Calculated properties

compound  symmetry  system  method  remark  result
CdZnS2  Pna21  holes  HSE06 + SOC  -  Seebeck coefficient (1e+18 cm⁻³ doping, 300 K) 552 uV/K; Seebeck coefficient (1e+19 cm⁻³ doping, 300 K) 357 uV/K; Seebeck coefficient (1e+20 cm⁻³ doping, 300 K) 179 uV/K; Seebeck coefficient (1e+21 cm⁻³ doping, 300 K) 67 uV/K
MoO2Cl2·H2O  No. 31  -  r2SCAN+rVV10  without LO-TO splitting  highest phonon wavenumber at q = 0 (without LO–TO splitting) 3716 cm-1
strontium silver fluoride Sr2AgF6  No. 64  -  r²SCAN  -  specific heat cv at 298 K 0.508 kJ/(kg K)
LaBiO3  Pnma  electrons  HSE06 + SOC  -  Seebeck coefficient (1e+18 cm⁻³ doping, 600 K) -765 uV/K; Seebeck coefficient (1e+19 cm⁻³ doping, 600 K) -567 uV/K; Seebeck coefficient (1e+20 cm⁻³ doping, 600 K) -369 uV/K; Seebeck coefficient (1e+21 cm⁻³ doping, 600 K) -171 uV/K